Compound, Symmetry, System, Theory, Remark, Result
AgGeF5, C2/c, holes, HSE06 with spin–orbit coupling, "The holes are so heavy that they may hop rather than move in bands, which the calculation assumes", thermopower at 900 K for a doping level of 1e+18 cm⁻³ 900 μV K⁻¹; thermopower at 900 K for a doping level of 1e+19 cm⁻³ 702 μV K⁻¹; thermopower at 900 K for a doping level of 1e+20 cm⁻³ 504 μV K⁻¹; thermopower at 900 K for a doping level of 1e+21 cm⁻³ 304 μV K⁻¹
brizziite (NaSbO3), -, conduction-band electrons, HSE06 with spin–orbit coupling, -, thermopower at 900 K for a doping level of 1e+18 cm⁻³ -524 μV K⁻¹; thermopower at 900 K for a doping level of 1e+19 cm⁻³ -327 μV K⁻¹; thermopower at 900 K for a doping level of 1e+20 cm⁻³ -148 μV K⁻¹
Si7C, P-43m, electrons, HSE06 with spin–orbit coupling, -, thermopower at 900 K for a doping level of 1e+18 cm⁻³ 16 μV K⁻¹; thermopower at 900 K for a doping level of 1e+19 cm⁻³ -76 μV K⁻¹; thermopower at 900 K for a doping level of 1e+20 cm⁻³ -125 μV K⁻¹
CuAu-ordered CuInSe2, -, conduction-band electrons, r2SCAN with spin–orbit coupling, "The undoped crystal's own electrons and holes change the coefficient by 10 μV/K or more up to 10¹⁸ per cm³ at 300 K, up to 10¹⁹ at 600 K and up to 10¹⁹ at 900 K, and the second set's often at heavier doping and lower temperature too. Those values hang on the gap, and on giving electrons and holes the same relaxation time. r2SCAN usually makes a gap too narrow", thermopower at 900 K for a doping level of 1e+18 cm⁻³ -59 μV K⁻¹; thermopower at 900 K for a doping level of 1e+19 cm⁻³ -83 μV K⁻¹
triclinic BaSi7P10, P1, conduction-band electrons, r2SCAN with spin–orbit coupling, "The undoped crystal's own electrons and holes change the coefficient by 10 μV/K or more up to 10¹⁸ per cm³ at 900 K, and the second set's often at heavier doping and lower temperature too. Those values hang on the gap, and on giving electrons and holes the same relaxation time. r2SCAN usually makes a gap too narrow. HSE06 gives these bands a gap of 1.38 eV", thermopower at 900 K for a doping level of 1e+18 cm⁻³ -597 μV K⁻¹; thermopower at 900 K for a doping level of 1e+19 cm⁻³ -440 μV K⁻¹; thermopower at 900 K for a doping level of 1e+20 cm⁻³ -254 μV K⁻¹; thermopower at 900 K for a doping level of 1e+21 cm⁻³ -102 μV K⁻¹
Zn4(P2S6)3, C2/m, electrons, r2SCAN with spin–orbit coupling, -, thermopower at 900 K for a doping level of 1e+18 cm⁻³ -688 μV K⁻¹; thermopower at 900 K for a doping level of 1e+19 cm⁻³ -490 μV K⁻¹; thermopower at 900 K for a doping level of 1e+20 cm⁻³ -290 μV K⁻¹; thermopower at 900 K for a doping level of 1e+21 cm⁻³ -75 μV K⁻¹
monoclinic LaCuSe2, P2_1/c, conduction-band electrons, HSE06 with spin–orbit coupling, -, thermopower at 900 K for a doping level of 1e+18 cm⁻³ -580 μV K⁻¹; thermopower at 900 K for a doping level of 1e+19 cm⁻³ -384 μV K⁻¹; thermopower at 900 K for a doping level of 1e+20 cm⁻³ -209 μV K⁻¹; thermopower at 900 K for a doping level of 1e+21 cm⁻³ -101 μV K⁻¹
β-PrZnPO, -, conduction-band electrons, r2SCAN with spin–orbit coupling, -, thermopower at 900 K for a doping level of 1e+18 cm⁻³ -729 μV K⁻¹; thermopower at 900 K for a doping level of 1e+19 cm⁻³ -531 μV K⁻¹; thermopower at 900 K for a doping level of 1e+20 cm⁻³ -334 μV K⁻¹; thermopower at 900 K for a doping level of 1e+21 cm⁻³ -141 μV K⁻¹
monoclinic ZnAu2F8, P2_1/c, conduction-band electrons, HSE06 with spin–orbit coupling, -, thermopower at 900 K for a doping level of 1e+18 cm⁻³ -771 μV K⁻¹; thermopower at 900 K for a doping level of 1e+19 cm⁻³ -573 μV K⁻¹; thermopower at 900 K for a doping level of 1e+20 cm⁻³ -375 μV K⁻¹; thermopower at 900 K for a doping level of 1e+21 cm⁻³ -177 μV K⁻¹
hexagonal ScAgSn, P-62m, conduction-band electrons, HSE06 with spin–orbit coupling, -, thermopower at 900 K for a doping level of 1e+18 cm⁻³ -4 μV K⁻¹; thermopower at 900 K for a doping level of 1e+19 cm⁻³ -4 μV K⁻¹; thermopower at 900 K for a doping level of 1e+20 cm⁻³ -7 μV K⁻¹; thermopower at 900 K for a doping level of 1e+21 cm⁻³ -18 μV K⁻¹
tetragonal ZnCl2, I-42d, p-type conduction, HSE06 with spin–orbit coupling, -, thermopower at 900 K for a doping level of 1e+18 cm⁻³ 823 μV K⁻¹; thermopower at 900 K for a doping level of 1e+19 cm⁻³ 624 μV K⁻¹; thermopower at 900 K for a doping level of 1e+20 cm⁻³ 427 μV K⁻¹; thermopower at 900 K for a doping level of 1e+21 cm⁻³ 234 μV K⁻¹
hexagonal Ca2CuZn2P3, P6_3/mmc, conduction-band electrons, HSE06 with spin–orbit coupling, -, thermopower at 900 K for a doping level of 1e+18 cm⁻³ -408 μV K⁻¹; thermopower at 900 K for a doping level of 1e+19 cm⁻³ -519 μV K⁻¹; thermopower at 900 K for a doping level of 1e+20 cm⁻³ -328 μV K⁻¹; thermopower at 900 K for a doping level of 1e+21 cm⁻³ -145 μV K⁻¹